First-principles data

Calculations on Cs2LiAgTiTe4 (space group P2) with HSE06 hybrid DFT (remark: doubtful: it includes the strain energy of another functional's geometry) yield an energy of mixing from Cs2Li2TiTe4 and Cs2Ag2TiTe4 in the C222 structure of 0.367 meV/atom.